Compound & System & Method & Remark & ¹⁷O QCC (C_Q) [MHz] \\
\hline
melt-quenched amorphous InGaZnO$_4$ (quench rate 270 K/ps) & O atom (bonded to 1 In, 1 Ga and 2 Zn; 3.18 Å from the defect) at an O vacancy holding two H (charge +2; as one H on metal and a hydroxyl; the missing O was bonded to 2 In and 2 Zn; nearest metals Zn at 1.7 Å, Zn at 1.9 Å, In at 2.9 Å, In at 3.4 Å and Ga at 3.5 Å) & LAK on r2SCAN geometries & such values missed their lab check; a learned potential made the glass; includes a lasting rearrangement of the glass & 2.06 \\